First-principles data

PW91 predicts that a Sn(In) center in palladium indium selenide Pd8In2Se in #123 (25% Sn) has a density of electronic states g(E) within roughly 0.4 eV on either side of the Fermi level of 0.348 states/eV per atom. DFT-LDA predicts that Mo3CP2 in #155 has a density of electronic states g(E) within roughly 0.4 eV on either side of the Fermi level of 0.430 states/eV per atom. DFT (PBE) predicts that P substituting for As in MoAs in I41md (under +0.5% of biaxial strain in the (001) plane, 5.56% P) has a density of electronic states g(E) within roughly 0.4 eV on either side of the Fermi level of 0.646 states/eV per atom. DFT (PBEsol) predicts that the W-Mo compound W6Mo in #2 has a density of electronic states g(E) within roughly 0.4 eV on either side of the Fermi level of 0.507 states/eV per atom. r2SCAN+D3(BJ)-ATM predicts that the niobium molybdenum selenide NbMo3Se8 in #187 has a density of electronic states g(E) within roughly 0.4 eV on either side of the Fermi level of 0.207 states/eV per atom. PBE+D3(BJ) predicts that a S(Te)^{×} center in PtSTe in #164 (24-atom cell) has a density of electronic states g(E) within roughly 0.4 eV on either side of the Fermi level of 0.382 states/eV per atom. vdW-DF-cx predicts that a Va(O)^{×} center in ruthenium oxide RuO2 in #136 (24-atom cell) has a density of electronic states g(E) within roughly 0.4 eV on either side of the Fermi level of 0.710 states/eV per atom. PBE+D3(BJ) gives a Cu(i)^{×} center in NbSSe in #156 (36-atom cell) (remark: doubtful) a density of electronic states g(E) within roughly 0.4 eV on either side of the Fermi level of 0.663 states/eV per atom. r2SCAN meta-GGA predicts that a Va(Ti)^{×} center in ordered Zr0.5Ti0.5Si2 in #38 (30-atom cell) has a density of electronic states g(E) within roughly 0.4 eV on either side of the Fermi level of 0.240 states/eV per atom. DFT (PBEsol) predicts that a Ti(Hf)^{×} center in ordered Hf0.2Ti0.8N in #166 (40-atom cell) has a density of electronic states g(E) within roughly 0.4 eV on either side of the Fermi level of 0.396 states/eV per atom. DFT (PBEsol) predicts that the Ni-Mn-Cu compound Ni4MnCu3 in #139 (remark: doubtful) has a density of electronic states g(E) within roughly 0.4 eV on either side of the Fermi level of 0.923 states/eV per atom and an electron spin polarization in an energy window around EF of -15.93 %. DFT (PBEsol) gives an In(Mg) center in magnesium scandium boride MgScB4 in #47 (1 in 4) a density of electronic states g(E) within roughly 0.4 eV on either side of the Fermi level of 0.211 states/eV per atom. DFT (PBEsol) gives a neutral Co vacancy (site 2 of 2) in TaMoCo6 in P-6m2 (24-atom cell) a density of electronic states g(E) within roughly 0.4 eV on either side of the Fermi level of 1.001 states/eV per atom. vdW-DF2 predicts that a Zr(Hf) center in Ti2HfCN2 in #156 (1 in 4) has a density of electronic states g(E) within roughly 0.4 eV on either side of the Fermi level of 0.379 states/eV per atom. DFT (PBEsol) gives an As(Sb) center in B1 YSb (1 in 16) a density of electronic states g(E) within roughly 0.4 eV on either side of the Fermi level of 0.166 states/eV per atom. DFT (PBEsol) gives GeSi2C2Sn in #156 a density of electronic states g(E) within roughly 0.4 eV on either side of the Fermi level of 0.133 states/eV per atom. DFT (PBEsol) gives ordered Ti0.6Zr0.4N in #12 (remark: doubtful: the k-mesh, or the interpolation on it, may be too coarse) a density of electronic states g(E) within roughly 0.4 eV on either side of the Fermi level of 0.402 states/eV per atom. rev-vdW-DF2 gives the niobium tungsten molybdenum sulfide NbWMo2S8 in #25 (remark: doubtful) a density of electronic states g(E) within roughly 0.4 eV on either side of the Fermi level of 0.244 states/eV per atom. r2SCAN meta-GGA gives the cesium tantalum chloride Cs2TaCl6 in #225 (remark: doubtful: the average over energy may be far from the value at the Fermi level itself, and can even change the other way) a density of electronic states g(E) within roughly 0.4 eV on either side of the Fermi level of 0.555 states/eV per atom. r2SCAN meta-GGA gives a Hf(Ti)^{×} center in hafnium titanium niobium nitride HfTi2NbN4 in #2 (32-atom cell) (remark: doubtful: the cells may differ in a second way, such as a distortion that only some of them made, so their differences needn't come from the stated change) a density of electronic states g(E) within roughly 0.4 eV on either side of the Fermi level of 0.350 states/eV per atom. PBE+D3(BJ) gives an I(Se) center (8-fold site) in copper selenide Cu3Se2 in #35 (1 in 12) a density of electronic states g(E) within roughly 0.4 eV on either side of the Fermi level of 0.452 states/eV per atom. DFT (PBE) gives In2AlP2Sb in #156 a density of electronic states g(E) within roughly 0.4 eV on either side of the Fermi level of 0.075 states/eV per atom. r2SCAN meta-GGA gives Mg3CdCu8 in P-4m2 a density of electronic states g(E) within roughly 0.4 eV on either side of the Fermi level of 0.363 states/eV per atom. r2SCAN meta-GGA predicts that ordered Zr1.5Ti0.5N in #38 has a density of electronic states g(E) within roughly 0.4 eV on either side of the Fermi level of 0.480 states/eV per atom.